Calculated properties

When a (11-1)-oriented surface of monoclinic scandium rhenium oxide ScRe2O6 (space group P21/c, No. 14) is calculated with r²SCAN+rVV10, the surface energy σ is 1.73 J m-2.

When a (21-31)-oriented surface of hexagonal barium silver telluride BaAg3Te3 (space group P63/m, No. 176) is calculated with DFT-r2SCAN, the surface energy σ is 0.30 J m-2.

We ran r²SCAN+rVV10 on the (110) surface of Mn2Te3O8 (space group C2/c) and found that its surface energy σ is 0.53 J m-2.

We ran DFT-r2SCAN on a (21-30)-oriented surface of hexagonal Nb2MnFe3 intermetallic (space group P63/mmc, No. 194) and found that its surface energy σ is 2.67 J m-2.